Calculated properties

compound; space group; case; functional; remark; result
HfZrO₄; Pc, no. 7; Al_Zr-Si_Hf, polar orthorhombic phase, Hf and Zr in alternate (001) planes, charge -1; r2SCAN; -; "Bader charge on a single O atom at 1.4 Å from the defect centre -1.42 e; Bader charge on a single O atom at 1.6 Å from the defect centre -1.40 e; Bader charge on a single O atom at 2.2 Å from the defect centre -1.46 e; Bader charge on a single O atom at 2.4 Å from the defect centre -1.43 e; Bader charge on a single O atom at 2.5 Å from the defect centre -1.50 e; Bader charge on a single O atom at 2.6 Å from the defect centre -1.43 e"
dehydrated a-SiO₂ (strained, exposed Si sites, 1.4 free OH nm⁻²); -; O atom (bonded to C, and to Si of the surface) of intact adsorbed acetylacetone (enol), coverage 0.69 per nm²; r²SCAN on r²SCAN+rVV10 geometries; "one small patch, and a learned potential made the glass; the surface is metastable, as it has a lower form; at best metastable, as a reacted form is lower"; "Q_Bader of O (ground state) -1.37 e; final-state Bader charge of O, including the core-hole charge -0.80 e; Bader electron gain ΔN of the adsorbate in response to core ionization (overestimates the transferred charge) 0.16"
TiN(001)/m-HfO₂(010)/TiN(001) stack with 3.7 extra O atoms per nm²; -; "O atom (bonded to 1 Ti at 1.98 Å and 2 Hf at 2.05 to 2.20 Å; 2.0 Å into the monoclinic HfO2(010) from the electrode's outer plane) in a stack"; r2SCAN; one small model of the interface; "topological (Bader) charge of O in the ground state -1.32 e; number of electrons gained by the core-ionized atom in bands within ~1 eV of EF 0.00"
Ru/a-Al₂O₃/Ru junction with (0001)-oriented electrodes; -; "O atom (bonded to 1 Al at 1.75 Å and 3 Ru at 2.07 to 2.23 Å; 1.5 Å outside the electrode's outer plane) in a stack"; r2SCAN; "one small model of the interface; the stack has a lower, rebuilt form"; topological (Bader) charge of O in the ground state -1.32 e
Ir(111) surface with a 1/4 ML (2×2) oxygen overlayer in fcc hollow sites; -; "surface O atom (bonded to Ir, and to W of the adsorbate; 0.8 Å above the adsorbate-free surface's top heavy atom) beside reacted WCl6 (split into Cl5W (on Ir and O) and Cl (on Ir)), coverage 0.98 per nm²"; r²SCAN on r²SCAN+rVV10 geometries; other products may be lower; "Q_Bader of O (ground state) -0.87 e; final-state Bader charge of O, including the core-hole charge -0.63 e"
hexagonal La₂O₃; -; N_O-V_O, charge -1, on the O site with 6 La at 2.73 Å and the O site with 4 La at 2.37 to 2.45 Å; r2SCAN; leaves out electrons in basins with no nucleus; "O Bader charge averaged over 2 atoms located 3.6 Å from the center of the defect -1.37 e; Bader charge on a single La atom at 3.7 Å from the defect centre 2.01 e; O Bader charge averaged over 2 atoms located 3.8 Å from the center of the defect -1.38 e; La Bader charge averaged over 2 atoms located 4.0 Å from the center of the defect 1.92 e; Bader charge on a single O atom at 4.5 Å from the defect centre -1.37 e"
monoclinic ZrO₂; -; F_O-Hᵢ, charge 0, on the O site with 3 Zr at 2.05 to 2.16 Å; r2SCAN; -; "Bader charge on a single O atom at 3.4 Å from the defect centre -1.29 e; O Bader charge averaged over 2 atoms located 4.5 Å from the center of the defect -1.35 e; Bader charge on a single Zr atom at 4.7 Å from the defect centre 2.66 e; Bader charge on a single Zr atom at 5.3 Å from the defect centre 2.66 e"
wurtzite ZnO; P6₃mc, no. 186; Ru_Zn defect, charge +2, atom: O with 1 Ru at 1.89 Å and 3 Zn at 2.05 to 2.11 Å, 1.9 Å from the defect; r2SCAN; -; "QTAIM atomic charge of O in the ground state -1.10 e; change in O Bader charge relative to the perfect crystal 0.17 e"